DFT results

Ga3AlSb3As [Pm] | hybrid DFT (HSE06) (remark: doubtful: it includes the strain energy of another functional's geometry) | energy of mixing from Ga3AlSb4 and Ga3AlAs4 in the Amm2 structure: 28.64 meV/atom